First-principles data

Calculations on MgInVS4 in Imma with r2SCAN yield an electrons per atom (filled shells, In 5s) of 0.9, a band centre from the valence band top (filled shells, In 5s) of -6.51 eV, an electrons per atom (filled shells, In 5p) of 1.6, an electrons per atom (filled shells, V 3d) of 3.5, a band centre from the valence band top (filled shells, V 3d) of -1.68 eV and an electrons per atom (filled shells, S 3p) of 4.9.

Calculations on La₂Ni₁₅Cu₂ in R3̄m, no. 166 with r2SCAN yield an electrons per atom (filled shells, Cu 3d) of 9.7 and a band centre from the Fermi level (filled shells, Cu 3d) of -2.96 eV.

With r2SCAN, we obtain for CoAsP in P2₁/c, no. 14 an electrons per atom (filled shells, P 3p) of 3.4 and a band centre from the valence band top (filled shells, P 3p) of -3.94 eV.

Calculations on Rh₂CuZn₃ in P4/mmm, no. 123 with r2SCAN yield an electrons per atom (filled shells, Rh 4d) of 8.8, a band centre from the Fermi level (filled shells, Rh 4d) of -2.15 eV, an electrons per atom (filled shells, Cu 3d) of 9.8, a band centre from the Fermi level (filled shells, Cu 3d) of -3.37 eV, an electrons per atom (filled shells, Zn 3d) of 10 and a band centre from the Fermi level (filled shells, Zn 3d) of -7.16 eV.

Calculations on Cs₃Am₂Cl₈ in P1̄, no. 2 with r²SCAN+rVV10 yield an electrons per atom (filled shells, Cs 5p) of 6.0, a band centre from the Fermi level (filled shells, Cs 5p) of -8.80 eV, an electrons per atom (filled shells, Am 6d) of 1.5, an electrons per atom (filled shells, Am 5f) of 6.6, a band centre from the Fermi level (filled shells, Am 5f) of -0.60 eV and an electrons per atom (filled shells, Cl 3p) of 5.5.

With r2SCAN, we obtain for Cs₂Pa₃NpO₁₂ in R3̄m, no. 166 an electrons per atom (filled shells, Cs 5p) of 6.0, a band centre from the valence band top (filled shells, Cs 5p) of -6.97 eV, an electrons per atom (filled shells, Pa 6d) of 1.6, a band centre from the valence band top (filled shells, Pa 6d) of -2.84 eV, an electrons per atom (filled shells, Pa 5f) of 1.5 and a band centre from the valence band top (filled shells, Pa 5f) of -1.57 eV.

With r²SCAN+rVV10, we obtain for C₁₇H₁₆BrClN₂Pt in P1̄, no. 2 an electrons per atom (filled shells, N 2p) of 3.4, a band centre from the valence band top (filled shells, N 2p) of -6.16 eV, an electrons per atom (filled shells, H 1s) of 0.7, a band centre from the valence band top (filled shells, H 1s) of -5.95 eV, an electrons per atom (filled shells, Pt 5d) of 8.5 and a band centre from the valence band top (filled shells, Pt 5d) of -1.35 eV.

With r2SCAN, we obtain for Cu4Au2Al in Cmmm an electrons per atom (filled shells, Cu 3d) of 9.8, a band centre from the Fermi level (filled shells, Cu 3d) of -3.07 eV, an electrons per atom (filled shells, Au 5d) of 9.7, a band centre from the Fermi level (filled shells, Au 5d) of -5.12 eV, an electrons per atom (filled shells, Al 3p) of 2.7 and a band centre from the Fermi level (filled shells, Al 3p) of -4.52 eV.

With r²SCAN+U, we obtain for Ni₅MnO₄(BO₃)₂ in Pmc2₁, no. 26 an electrons per atom (filled shells, Ni 3d) of 8.2, a band centre from the Fermi level (filled shells, Ni 3d) of -3.40 eV, an electrons per atom (filled shells, Mn 3d) of 4.9, a band centre from the Fermi level (filled shells, Mn 3d) of -4.59 eV, an electrons per atom (filled shells, B 2p) of 1.0 and a band centre from the Fermi level (filled shells, B 2p) of -6.15 eV.

With r2SCAN, we obtain for Sr₃Ga₂O₅Cl₂ in P2₁2₁2₁, no. 19 an electrons per atom (filled shells, Ga 4s) of 0.5, a band centre from the valence band top (filled shells, Ga 4s) of -4.99 eV, an electrons per atom (filled shells, Ga 4p) of 0.9, a band centre from the valence band top (filled shells, Ga 4p) of -2.68 eV, an electrons per atom (filled shells, O 2p) of 5.1 and a band centre from the valence band top (filled shells, O 2p) of -1.26 eV.

Calculations on Bi₂ZnSnO₆ in P2₁/c, no. 14 with r2SCAN yield an electrons per atom (filled shells, Sn 5s) of 0.6, a band centre from the valence band top (filled shells, Sn 5s) of -6.81 eV, an electrons per atom (filled shells, Sn 5p) of 0.9, a band centre from the valence band top (filled shells, Sn 5p) of -4.40 eV, an electrons per atom (filled shells, O 2p) of 5.1 and a band centre from the valence band top (filled shells, O 2p) of -2.71 eV.

Calculations on Rb₆Pd₃Br₄Cl₈ in Amm2, no. 38 with r²SCAN+rVV10 yield an electrons per atom (filled shells, Cl 3p) of 5.6 and a band centre from the valence band top (filled shells, Cl 3p) of -2.38 eV.